DFT results

## CuMnAl2 (space group P4/mmm, no. 123), (110) facet, film thickness 7.9 Å
WC results
magnetization M: 0.6 μB/atom